First-principles data

Ta2TiC3 (space group P-3m1), under uniaxial strain of +3% in the [0001] direction, other dimensions fixed
functional: PBEsol
density of states within about 0.2 eV of the Fermi energy: 0.323 states/eV per atom
strain energy: 15.98 meV/atom
σ_uniaxial (tensile > 0): 15.54 GPa

PtPdSi2 (space group Pmc2_1), +1.2% isotropic strain within the (010) plane
functional: PBE
density of states within about 0.2 eV of the Fermi energy: 0.248 states/eV per atom

Ag
functional: PBEsol
density of states within about 0.2 eV of the Fermi energy: 0.263 states/eV per atom
average electron speed at the Fermi level: 14.21 10⁵ m/s
polarization-averaged intraband plasma energy: 9.208 eV
direction-averaged resistivity scaling figure of merit (ρ0λ): 8.358 10⁻¹⁶ Ω m²
expt.: plasma energy 9.17 eV (Drude fit to measured dielectric function)

Nb3MoN4 (space group Pmm2), +4.5% uniaxial strain along [010]
functional: PBE
density of states within about 0.2 eV of the Fermi energy: 0.316 states/eV per atom

VO2F (space group P4/mmm)
functional: rSCAN
density of states within about 0.2 eV of the Fermi energy: 0.252 states/eV per atom
average electron speed at the Fermi level: 2.695 10⁵ m/s

Zr2Ti2NbN5 (space group C2/m), -1% biaxial strain in the (001) plane
functional: SCAN
density of states within about 0.2 eV of the Fermi energy: 0.374 states/eV per atom

BiRuFe2O6 (space group R3)
functional: PBEsol
remark: not the ground state; doubtful: the run may have ended in a false, metastable or unconverged electronic or spin state
density of states within about 0.2 eV of the Fermi energy: 0.836 states/eV per atom
spin polarisation of the electronic states near the Fermi level: -31.88 %
largest single-site spin moment (m_max): 3.325 Bohr magnetons

AgCu3Ni2Sn2 (space group Amm2), +3% isotropic strain within the (010) plane
functional: optB86b-vdW
density of states within about 0.2 eV of the Fermi energy: 0.474 states/eV per atom